[Pb(H3SiO4)(OH)(H2O)2]⁰(aq), seesaw, singlet, ligand bound by 1 O, protonated at O ×3; ligand, in any protonation state: silicate
functional: ωB97M-V/SMD//B3LYP-D4 with no outer waters
intrinsic atomic orbital partial charge on lead: 1.24 e
H3SiO4 ligand group charge from intrinsic atomic orbital analysis: -0.80 e
average intrinsic atomic orbital (IAO) charge per coordinated water molecule: 0.07 e
hydroxide ligand IAO charge: -0.58 e
net atomic charge of the most positive H from IAO population analysis: 0.422 e

[Pb(C2H3O2)(OH)(H2O)]⁰(aq), roughly seesaw, singlet, ligand bound by 2 carboxyl O; ligand, in any protonation state: acetate
functional: ωB97M-V/SMD//B3LYP-D4 with no outer waters
intrinsic atomic orbital partial charge on lead: 1.25 e
IAO group charge of OAc: -0.69 e
q_IAO(H2O ligand): 0.10 e
hydroxide ligand IAO charge: -0.66 e
net atomic charge of the most positive H from IAO population analysis: 0.423 e